Calculated properties

[DFT (r2SCAN)] FeSi-type MnSi(110) surface, Si termination above MnSi: surface energy = 1.83 J/m²
[DFT (r2SCAN)] orthorhombic PrSn2(001) surface [Cmmm], half a plane of Sn termination above Pr2Sn: surface energy = 0.99 J/m²
[DFT (r2SCAN)] rhombohedral ZnSnF6(01-12) surface [R-3], half a plane of F termination above 2 F and ZnSn: surface energy = 0.41 J/m²
[DFT (r2SCAN)] orthorhombic HfZrCuSi4(010) surface [Cmcm], Si termination above Hf: surface energy = 1.82 J/m²
[DFT (r2SCAN)] Laves phase U2Fe3Ge [P63/mmc], (10-10) surface, ending in half a plane of Ge over 2 Fe: surface energy = 1.83 J/m²
[DFT (r2SCAN)] orthorhombic ScC(210) surface [Pnma], C termination above Sc: surface energy = 1.69 J/m²
[DFT (r2SCAN)] C15 LuAl2(110) surface, half a plane of Al termination above LuAl: surface energy = 1.51 J/m²
[r2SCAN+rVV10] tetragonal CuCd2GaSe4(001) surface [I-42m], half a plane of Cd termination above 2 Se: surface energy = 0.66 J/m²
[DFT (r2SCAN)] TiPtGa [P63/mmc], (10-10) surface, ending in PtGa over 2 Ti: surface energy = 2.18 J/m²
[r2SCAN+rVV10] triclinic TlBi2Cl7(10-1) surface [P-1], Cl termination above Cl and 3 Cl: surface energy = 0.18 J/m²
[r2SCAN+rVV10] monoclinic SbSe2(31-2) surface [C2/m], Se termination above Se, Se and SbSe: surface energy = 0.34 J/m²
[DFT (r2SCAN)] Bi2Si2O7 [C2/m], (010) surface, ending in Bi over 2 O: surface energy = 0.47 J/m²